| compound | symmetry | theory | remark | result | experimental value |
|---|---|---|---|---|---|
| tetragonal YCu2Ge2 | I4/mmm, No. 139 | r2SCAN+rVV10 | - | formation energy from the elements -0.57 eV per atom | - |
| KAgMgTe2 | P3m1 | HSE06 hybrid DFT | - | calculated lowest direct bandgap 1.74 eV | - |
| tetragonal LiGaH4 | I41, No. 80 | r2SCAN meta-GGA | - | D_calc 2.03 g/cm3; decomposition energy ΔEd (compound minus competing phases) 42 meV/atom; cohesive energy of the solid 2.41 eV per atom | - |
| tetragonal NpCl4 | I41/amd, No. 141 | r2SCAN+rVV10 | - | magnetic moment 0.60 Bohr magnetons per atom | - |
| rhombohedral CsScSe2 | R-3m, No. 166 | r2SCAN+rVV10 | - | formation energy from the elements -1.86 eV per atom | - |
| delafossite PdRhO2 | - | DFT (PBEsol) | - | electrical resistivity of a square nanowire 8 nm wide at 300 K 13.9 μΩ·cm | - |
| TiSnO3 | P-31m | r2SCAN with independent particles and HSE06's gap, at 589 nm | - | birefringence at 589 nm (if below the direct band gap) 0.126; refractive index at 589 nm (for photon energies below the direct gap) 2.00 | - |
| triclinic Zr2O3(CNO)2 | P-1, No. 2 | r2SCAN+rVV10 | - | min. optical phonon freq. 68 cm-1; highest zone-centre vibrational frequency including the LO shift 2285 cm-1; summed width of the hyperbolic frequency windows 666 cm-1; frequency of the softest polar mode 73 cm-1 | - |
| orthorhombic TiMoB2 | Amm2, No. 38 | DFT (PBE) | - | D_calc 6.65 g/cm3; decomposition energy ΔEd (compound minus competing phases) -22 meV/atom; cohesive energy of the solid 6.84 eV per atom; density of states at the Fermi energy 0.19 per eV per atom | - |
| monoclinic NIO5 | Cm, No. 8 | HSE06 hybrid DFT | - | calculated lowest direct bandgap 3.80 eV | - |
| monoclinic (CF4)(ClF) | Pm, No. 6 | rev-vdW-DF2 | - | formation energy from the elements -1.47 eV per atom | - |
| Ti2Au2Cd5 | I4/mmm | r2SCAN+rVV10 | - | D_calc 10.19 g/cm3; decomposition energy ΔEd (compound minus competing phases) 8 meV/atom; cohesive energy of the solid 2.88 eV per atom; density of states at the Fermi energy 0.30 per eV per atom | - |
| hexagonal La2CuSi3 | P-6m2, No. 187 | linear response in PBEsol | - | electron-phonon coupling constant 0.47 | - |
| alpha-GeTe | R3m | an independent-particle absorption spectrum (r2SCAN+rVV10, shifted to G0W0's gap) | - | difference in optical absorption threshold between polarizations 0.14 eV; maximum theoretical power conversion efficiency (PCE) of a solar absorber layer 500 nm thick 19.5 %; absorption coefficient at 1064 nm 5.71 per μm; birefringence (λ = 1064 nm) 1.695; 1064 nm refractive index 7.94; calculated blueshift of the optical absorption onset from the electronic band gap 0.27 eV | refractive index = 6 (distorted rock-salt, electronic part, low-frequency (long-wavelength) limit) |
| rhombohedral Tb2Ir3In | R-3m, No. 166 | r2SCAN meta-GGA | 4f moments left out | magnetic moment 0.00 Bohr magnetons per atom | - |
| monoclinic Ni2TiTe2 | C2/m, No. 12 | r2SCAN+rVV10 | - | magnetic moment 0.00 Bohr magnetons per atom | - |
| monoclinic Sr2ScNbO6 | P21/c, No. 14 | r2SCAN meta-GGA | - | formation energy from the elements -3.42 eV per atom | - |
| hexagonal BiAlTe3 | P63mc, No. 186 | HSE06 hybrid DFT | - | calculated band gap Eg 1.47 eV | - |
| hexagonal CsYO2 | P63/mmc, No. 194 | HSE06 hybrid DFT | - | calculated lowest direct bandgap 4.50 eV | - |
| Mo8P5 | Pm | r2SCAN meta-GGA | - | calculated band gap Eg 0.00 eV | band gap = 0 eV (a metal, no gap) |
| orthorhombic NaTe3 | Cmcm, No. 63 | r2SCAN+rVV10 | - | minimum plasma energy over polarizations 0.70 eV; solar absorptance αs (flat surface) 31 %; quasi-static Q_LSPR (−ε1/ε2) at 633 nm 10.19; R(633 nm) 68 % | - |
| orthorhombic NaGaS | Cmcm, No. 63 | r2SCAN meta-GGA | - | calculated band gap Eg 0.26 eV | - |
| orthorhombic CsSbO2 | Pbcm, No. 57 | r2SCAN meta-GGA | - | calculated lowest direct bandgap 3.48 eV | - |
| hexagonal NbSb | P-6m2, No. 187 | r2SCAN+rVV10 | - | atomic volume 21.0 Å3/atom | - |